r2SCAN run on a-InGaZnO4 (cooling rate 270 K/ps), O atom (bonded to 4 Zn; 3.75 Å from the defect) at an O vacancy holding two H (charge 0; as two H on metals; the missing O was bonded to 1 In, 1 Ga and 2 Zn; nearest metals Ga at 1.9 Å, Zn at 2.1 Å, Zn at 3.1 Å, In at 3.3 Å and In at 3.4 Å) (remark: such values missed their lab check; a learned potential made the glass; includes a lasting rearrangement of the glass) finished: quadrupole coupling C_Q of ¹⁷O = -2.20 MHz, field-gradient asymmetry η = 0.15
PBEsol run on Ti-doped antipolar orthorhombic Pbca ZrO2 with 6.25% of the cation sites occupied by Ti, on a (111) polar-phase template at +1% epitaxial strain, in its own energetically favored orientation, one Zr30Ti2O64 quasirandom configuration (remark: not checked against measurements) finished: energy relative to the polar Pca21 film = 0.5 meV per formula unit
CCSD(T)//ωB97X-D3(BJ) run on fragmentation of InO into indium and oxygen atoms in the vapor phase (remark: not checked against measurements) finished: bond dissociation energy at 0 K = 3.29 eV
harmonic transition-state theory on r2SCAN+rVV10//rev-vdW-DF2 run on I2(a) → 2 I(a) on IrSi(011) (Si termination, b < a < c) (remark: the same calculation in rev-vdW-DF2 missed its lab check on barriers; the saddle is mainly another motion than the bond's breaking) finished: log10 of the forward rate constant in s⁻¹ (200 °C) = 12.0, log10 of the forward rate constant in s⁻¹ (300 °C) = 12.1, log10 of the forward rate constant in s⁻¹ (400 °C) = 12.1, log10 of the backward rate constant in s⁻¹ (300 °C, per site at unit coverages) = -4.9, log10 of the reaction probability per collision from the gas (300 °C) = 0.0
HSE06 run on α-quartz GeO2, V_O–V_O, charge -1, spin 1/2, about C2 symmetry, nucleus: O with 2 Ge at 1.72 to 1.82 Å, 3.78 Å from the atom with the most spin, mean of 2 alike finished: principal ¹⁷O hyperfine value (smallest in size) = -31.4 MHz, principal ¹⁷O hyperfine value (middle in size) = -31.6 MHz, principal ¹⁷O hyperfine value (largest in size) = -43.2 MHz, core-polarization part of the isotropic ¹⁷O hyperfine coupling = 2.35 MHz
scalar-relativistic MP2 run on an isolated pair of neutral Zr and I atoms, lowest electronic state found, relative to the separate atoms (remark: not checked against measurements) finished: interaction energy (0.35 Å apart) = 8315.8 eV, interaction energy (0.4 Å apart) = 5703.7 eV, interaction energy (0.45 Å apart) = 4088.6 eV, interaction energy (0.5 Å apart) = 3042.4 eV, interaction energy (0.6 Å apart) = 1762.0 eV, interaction energy (0.7 Å apart) = 1033.8 eV
transition-state theory on rev-vdW-DF2//r2SCAN+rVV10 run on amorphous SiO2 with 4.1 OH per nm², carrying the product of O-H* + Ru(C6H6)(chd) → O-Ru(C6H6)(chd·H)*, reaction Ru(C6H6)(chd·H)* + H2 → RuH(C6H6)* + chd·H2, lateral cell area 1.45 nm², under 10 Pa of gas (remark: not checked against measurements; a lower path may exist; one patch of a glass that a learned potential made; the precursor's own reaction is doubtful; the reference surface relaxed to a lower form; the slab has a lower form) finished: log10 of the rate constant of the reaction from the adsorbed state in s⁻¹ (250 °C) = 1.3
r2SCAN+rVV10 run on amorphous Si3N4 with 4.3 NH2 and 4.3 NH per nm², reaction N-H* + MoO2Br2 → N-MoO2Br* + HBr at a full inhibitor layer of acetylacetone (enol) (bound by Hacac + NH2* → C5H7O2* + NH3; 3.4 per nm²), less one molecule per cell,, 1.16 nm² cell (remark: not checked against measurements; its edge-sharing tetrahedra may be unusually reactive; one patch of a glass that a learned potential made; the slab has a lower form) finished: reaction energy (from the separated reactants to the separated products) = 0.55 eV
r2SCAN ΔSCF run on amorphous phase of In-Ga-Zn-O with 2:1:1 cation stoichiometry, O atom (neighbours Ga at 1.83 Å (which has 4 O), Zn at 1.94 Å (4 O), In at 2.10 Å (5 O); 3.05 Å from the defect) at an O vacancy (charge +2; the missing O was bonded to 1 In, 2 Ga and 1 Zn; nearest metals Ga at 2.1 Å, Ga at 2.2 Å, In at 2.7 Å, Ga at 3.0 Å and Zn at 3.1 Å) (remark: not checked against measurements; a learned potential made the glass; includes a lasting rearrangement of the glass; without the cell's charged background, about 0.2 eV higher per unit of positive charge) finished: core-level O 1s binding-energy shift (relative to its element's mean in the defect-free film) = 0.35 eV
transition-state theory on r2SCAN+rVV10 run on single aluminum adatom at the B-type step edge, with its triangular microfacet, on copper (111) (remark: this method missed its lab check on barriers; the adatom is metastable, as it's lower once it enters or rearranges the surface; only a scale, as the barrier is under 3 kT) finished: rate per path of hopping on the terrace (25 °C) = 5.1e+11 s⁻¹, rate per path of hopping on the terrace (100 °C) = 7.1e+11 s⁻¹, rate per path of hopping on the terrace (250 °C) = 1e+12 s⁻¹, rate per path of hopping on the terrace (400 °C) = 1.3e+12 s⁻¹
r2SCAN run on Σ75 (7-51)[11-2] symmetric tilt grain boundary in CsCl-type RuAl (remark: not checked against measurements; may depend on the cell's size) finished: work of separation = 3.55 J/m²
PBEsol on HSE06 geometries run on sinoite (Si2N2O), V_N center, charge +2, spin 1/2, about C1 symmetry, nucleus: O with 2 Si at 1.59 to 1.67 Å, 3.64 Å from the atom with the most spin (remark: this charge is never the stable one) finished: isotropic ¹⁷O hyperfine coupling a = -40.6 MHz, axial ¹⁷O hyperfine coupling b (A∥ = a + 2b) = -4.85 MHz, quadrupole coupling eQVzz/h of ¹⁷O = -5.27 MHz, net spin on the atom (in its Voronoi cell) = 0.038 electrons